clean (111) facet of Cu, reaction acetone → C3H5O* + H* (by C-H scission), A = 0.88 nm² per cell; r2SCAN+rVV10; Bader charge of the reacting C atom at the transition state: -0.10 e; Bader charge of the reacting H atom at the transition state: -0.11 e
P42/nmc-phase Hf0.5Zr0.5O2 whose cation sites are 12.5% Ga and whose O sites are 3.12% vacant, the vacancies compensating the dopant, in-plane lattice fixed to the polar phase's (001) plane at +2% biaxial strain, most stable orientation of this phase, one Hf14Zr14Ga4O62 special quasirandom structure; r2SCAN+rVV10 (remark: the tetragonal cell is distorted, and is tetragonal only on average); mean Born effective charge of Ga: 3.22 e; mean Born effective charge of Hf: 5.14 e; mean Born effective charge of Zr: 5.21 e; mean Born effective charge of O: -2.55 e
Si(100)-(2×1), with one F on each dimer atom, one impact of a neutral 50 eV Ar atom, incident along the normal, on a line that passes 1.31 Å from Si 2.5 Å below the top and 0.63 Å from Si 3.9 Å below the top, slab at 0 K, depths below the host's highest atom, negative above it; r2SCAN molecular dynamics (remark: one trajectory, not a mean); kinetic energy of the slab (at 0.8 fs): 0.00 eV; kinetic energy of the slab (at 5 fs): 0.00 eV; kinetic energy of the slab (at 9.2 fs): 0.00 eV; kinetic energy of the slab (at 13.4 fs): 0.06 eV; kinetic energy of the slab (at 17.7 fs): 0.26 eV; kinetic energy of the slab (at 21.9 fs): 0.49 eV
cluster of 3 Au atoms on the bare AlN(10-10) surface, no reaction with the surface; DFT-PBEsol (remark: the same calculation in r2SCAN+rVV10 missed its lab check); energy of the heaped or upright form less the flat-lying form: 0.53 eV
bond-breaking step that turns adsorbed SiClCH3 into adsorbed SiCH3 plus chlorine adatom on Co/Si-terminated CoSi(100); rev-vdW-DF2; Si-Cl distance in the transition state (breaking bond): 2.74 Å; magnitude of the transition state's imaginary frequency (rigid slab): 35 cm-1; net Bader charge on the adsorbate in the transition state: -0.10 e; zero-point correction to the forward barrier: -0.02 eV
gas-phase reaction CHCCHCCHCHO → CHCCHCCH + HCO; optB88-vdW//PBE0-D3(BJ) (remark: not checked against measurements); reaction enthalpy at 298 K: 284.7 kJ/mol
the gas-phase ion-pair formation e⁻ + PbOCl → PbCl⁺ + O⁻ + e⁻; CCSD(T)//ωB97X-D3(BJ) (remark: not checked against measurements); thermochemical threshold energy at 0 K: 8.63 eV
ZrCl4 on pristine TiN(111) with an outermost Ti layer, molecularly adsorbed at 1.08 per nm²; rev-vdW-DF2 (remark: partly dissociated, with a bond stretched by over 18%; at best metastable, as a reacted form is lower in r2SCAN+rVV10); shortest bond from adsorbate Zr to surface Ti: 2.56 Å
CaF2 (space group Fm-3m), vanadium (V, which isn't a vacancy) on Ca's site; DFT-HSE06; distance from the V atom to its nearest neighbour, F (charge -1): 2.08 Å; displacement of the V atom from the lattice site (charge -1): 1.02 Å
amorphous oxide of In and Ga in the atomic ratio 2:1, O atom (neighbours Ga at 2.02 Å (which has 5 O), In at 2.05 Å (4 O), In at 2.10 Å (5 O); 2.67 Å from the defect) at an O vacancy (charge +1; the missing O was bonded to 4 In; nearest metals In at 1.9 Å, In at 2.1 Å, In at 2.3 Å, In at 2.5 Å and Ga at 3.4 Å); HSE06 on r2SCAN geometries (remark: not checked against measurements; a learned potential made the glass; it may ionize in a larger cell; this form is never the stable one in HSE06); isotropic ¹⁷O hyperfine coupling: -60.5 MHz; principal ¹⁷O hyperfine value (smallest in size): -46.1 MHz; principal ¹⁷O hyperfine value (middle in size): -46.3 MHz; principal ¹⁷O hyperfine value (largest in size): -89.2 MHz
the reactant complex of the gas-phase oxidative addition Rh(CH2CHCH2)(CO) + Si2H6 → Rh(CH2CHCH2)(SiH3)2(CO), singlet; PBE0-D3(BJ)//ωB97X-D3(BJ) (remark: not checked against measurements); enthalpy at 298 K relative to the separated reactants: -150.3 kJ/mol
amorphous InGaZnO_x (In/Ga/Zn molar ratio 1/1/2), O atom (bonded to 1 In and 2 Ga; 2.40 Å from the defect) at an O vacancy (charge +2; the missing O was bonded to 1 Ga and 2 Zn; nearest metals Zn at 1.9 Å, Zn at 2.1 Å, Ga at 2.6 Å, Ga at 3.1 Å and Zn at 3.2 Å); DFT-r2SCAN (remark: such values missed their lab check; a learned potential made the glass); quadrupole coupling C_Q of ¹⁷O: -4.96 MHz; field-gradient asymmetry η: 0.85
methylated a-SiO2 slab modeling SiOCH, bearing 2.8 Si-CH3 groups and 1.4 OH groups per nm², inhibitor layer of isopropanol (bound by iPrOH + OH* → C3H7O* + H2O), A = 1.45 nm² per cell; ωB97M-V//r2SCAN+rVV10 (remark: r2SCAN+rVV10 missed its lab check on layers' densities and losses; another form might fill its gaps; one patch of a glass that a learned potential made; the slab may have a lower form; this layer may not form); reaction energy per added molecule (from 0 to 0.7 per nm²): -0.33 eV; reaction energy per added molecule (from 0.7 to 1.4 per nm²): 0.89 eV
perovskite SrTiO3 with 3 Ba for Sr in 4 formula units, lowest arrangement found, (111) film at 0% biaxial strain, space group Pm, pseudocubic axes a ≤ b ≤ c; DFT (LDA) (remark: not checked against measurements; for one orientation of the dopants; omits the quantum motion that keeps real SrTiO3 non-polar; includes local shifts around the defects); mean polar displacement of Ti along a: 0.055 Å; mean polar displacement of Ti along b: 0.068 Å; mean polar displacement of Ti along c: 0.068 Å
a free-standing (101) film of 8 cation layers cut from polar orthorhombic (Pca21) ZrO2, polar axis c, with 2 H2O taken up on each face per 37 Å² cell; LDA on r2SCAN+rVV10 geometries (remark: the same calculation in r2SCAN+rVV10 missed its lab check; includes the effect of the field from its faces' net charge; it may have no barrier to the lower form; only metastable); energy change from the bare film (per H2O taken up, negative if favorable): -1.974 eV
manganese on the Sc sublattice at the Σ5 (210)[001] symmetric tilt grain boundary in L1₂-ordered Al3Sc, solute coverage 2.68 atoms/nm²; DFT (LDA); magnetic moment of the Mn solute: 2.62 μB
SiH2Cl2 adsorbed on the W(110) surface; optB88-vdW//rev-vdW-DF2 (remark: the same calculation in rev-vdW-DF2 missed its lab check; some starts fell apart, so it may be short-lived); adsorption energy (negative if bound): -2.56 eV; formation energy (against HCl(g), SiH4(g) and H2(g)): -4.21 eV
β-Si3N4(0001) with 6.0 NH2 and 6.0 NH per nm², band of the N-H stretch of hydrogen-bonded NH2 bonded to two Si (the lower in wavenumber of 2 such; one mode per cell) at the reacting site after the step N-H* + MoF6 → N-MoF5* + HF, 1.5 nm² cell; DFT-PBEsol (remark: not checked against measurements; the product may have lower forms; rough, from few k-points); infrared intensity (per cell, summed over both in-plane directions): 1800 km/mol
a-InGaZnO4, O atom (neighbours Zn at 1.96 Å (which has 5 O), In at 2.04 Å (5 O), In at 2.13 Å (6 O)), defect-free, quenched sample 1, rearranged to a lower-energy structure, broadened by 1 eV, energy axis aligned to the experimental ZnO peak; r2SCAN with half a core hole (remark: not checked against measurements; a learned potential made the glass); peak cross-section of the O K-edge absorption (1st of 2 peaks): 1.07 Mb; peak cross-section of the O K-edge absorption (2nd of 2 peaks): 0.90 Mb
aqueous cleavage of the Si-O bond of SiH2(OSiH3)-OSiH3 (a cluster model of hydrogen silsesquioxane) by acid hydrolysis with H3O⁺, extra explicit waters: 3, etchant: 1 M, mechanism: associative; LC-ωPBE-D3(BJ)/SMD//B3LYP-D4 (remark: this method missed its lab check; probably too high, as the hydronium must stay beside the bond); Gibbs energy barrier at 25 °C (largest rise from the reactants or any minimum reached first): 81.0 kJ/mol; log10 of the Eyring rate per bond in s⁻¹ (25 °C, 1 mol/L of etchant): -1.4
gas-phase reaction Ru(acac)2(cod) + H2 → RuH(acac)(cod) + Hacac, acac: acetylacetonato, cod: 1,5-cyclooctadiene; ωB97M-V (remark: not checked against measurements; oxidative addition wasn't searched); activation enthalpy at 298 K (one step, from separated reactants): 95.0 kJ/mol; Gibbs energy of activation at 298 K and 1 bar (one step, from separated reactants): 127 kJ/mol; Gibbs energy of activation at 500 K and 1 bar (one step, from separated reactants): 151 kJ/mol; Gibbs energy of activation at 700 K and 1 bar (one step, from separated reactants): 176 kJ/mol; activation entropy at 298 K and 1 bar (one step, from separated reactants): -109 J/(mol K)
pristine (-111) facet of m-HfO2, S atom (bonded to H and C, and to Hf of the surface; donating an H bond to O) of intact adsorbed EtSH, adsorbed at an areal density of 0.76/nm²; r2SCAN ΔSCF on r2SCAN+rVV10 geometries (remark: not checked against measurements; at best metastable, as a reacted form is lower); core-level S 2p3/2 binding-energy shift (relative to S bonded to H and C in gaseous EtSH): -0.78 eV; initial-state part of the S 2p3/2 shift (relative to S bonded to H and C in gaseous EtSH): 0.92 eV; final-state (screening) part of the S 2p3/2 shift (relative to S bonded to H and C in gaseous EtSH): -1.70 eV
a free-standing (100) film of 12 cation layers cut from antipolar orthorhombic (Pbca) Hf0.5Zr0.5O2, indexed on a 10.0 × 5.2 × 5.1 Å cell, Hf and Zr in alternate planes, bare; r2SCAN+rVV10 (remark: the same calculation in HSE06 missed its lab check; the k-mesh can miss a band edge); ionisation energy (from the bulk band edge, mean of both faces): 7.79 eV
individual Pd adatom on monolayer graphene; rev-vdW-DF2 (remark: the same calculation in r2SCAN+rVV10 missed its lab check on barriers); hopping diffusion barrier in the easiest direction: 0.036 eV